* Si(100)-(2×1), with one H on each dimer atom, etch step (*Si)2(*SiH)SiF + HF(g) → (*Si)(*SiH)SiF2 + *SiH (HF breaking the Si-Si back bond; biaxially strained by -2%), 1.14 nm² cell: rev-vdW-DF2//r2SCAN+rVV10 (remark: not checked against measurements) pre-reaction adsorption energy (negative = favorable) -0.34 eV, ΔE (separated reactants → product) -0.67 eV
* α-cristobalite SiO2(101) with 4.9 single silanols per nm², reaction O-H* + Si2Cl6 → O-SiCl3* + SiHCl3 (first ligand exchange; SiCl3 = trichlorosilyl), 1.63 nm² cell: r2SCAN+rVV10 (remark: not checked against measurements) adsorption energy prior to reaction (negative values indicate binding) -0.62 eV, reaction energy with reactants and products at infinite separation -1.36 eV, ΔE from infinitely separated reactants to infinitely separated products for the best of the sites tested -1.47 eV, reaction energy from isolated reactants to adsorbed products (before desorption) -1.68 eV, desorption energy of the gas-phase product 0.31 eV
* bare Si(001)-2×1 slab with Ge substituted for all Si in the three topmost layers, reaction SiH2Cl2(g) → SiHCl2* + H* (dissociative adsorption) at the two atoms of one dimer (bare Ge and bare Ge), surface cell area 2.36 nm²: rev-vdW-DF2//r2SCAN+rVV10 (remark: not checked against measurements) adsorption energy prior to reaction, negative for binding -0.37 eV, reaction energy ΔE, separated reactants → product -1.31 eV
* Ge(110) surface covered with adsorbed chlorine, reaction H(g) + Cl* → HCl(g) (abstraction by a radical) at a surface Ge atom, surface cell area 1.36 nm²: HSE06-D3(BJ)//r2SCAN+rVV10 (remark: not checked against measurements; includes the strain of a crowded layer) adsorption energy prior to reaction, negative for binding 0.00 eV, energy of the separated products relative to the separated reactants -1.29 eV, reaction energy from separated reactants to adsorbed products, before desorption -1.60 eV, desorption energy of the gaseous product 0.32 eV
* clean Si0.25Ge0.75(001)-(2×1), reaction AsH3(g) → AsH2* + H* (dissociative adsorption) at the two atoms of one dimer (bare Si and bare Si), surface cell area 2.51 nm²: RPBE//r2SCAN+rVV10 (remark: not checked against measurements; one random arrangement of the alloy) adsorption energy prior to reaction, negative for binding -0.38 eV, reaction energy ΔE, separated reactants → product -1.78 eV